Y4Ti3O12 (R-3) by r²SCAN => bulk modulus 178 GPa
antiperovskite Lu3InN (Pm-3m) by r²SCAN => net magnetic moment 0.00 μB per atom
Ni5O6 (C2/m) by r²SCAN, for its lowest face => surface energy 0.93 J/m², ionisation energy of the face 5.28 eV
Cs24Pr8ScSb15O48 (P3m1) by r²SCAN (remark: 4f moments left out) => net magnetic moment 0.00 μB per atom
BaSr3Bi2O (I4mm) by HSE06 with spin-orbit coupling where it matters, at 300 K => density-of-states mass of the electrons in HSE06 0.27 mₑ
AgAlSnS4 (P4322), neutral vacant S site (Va_S), sulfur-rich environment by r²SCAN => formation energy 1.94 eV
Sc2Pt3Si2 (Pbam), (100) slab by r²SCAN => work function 4.04 eV
FeSn(BO3)2 (R-3) by r²SCAN+U (on a learned potential's structures, which DFT didn't relax again where its forces were small, with any size correction from that potential's own relaxations) => migration barrier for interstitial H in all three directions 0.866 eV
ZrNb4 (C2/m) by r²SCAN => net magnetic moment 0.00 μB per atom
LaPtO3 (Pbcm) by r²SCAN => formation energy -2.19 eV per atom
TaAlB (Cmcm) by r²SCAN => net magnetic moment 0.00 μB per atom
brezinaite (Cr3S4) (C2/m), (100) surface by r²SCAN => work function 5.93 eV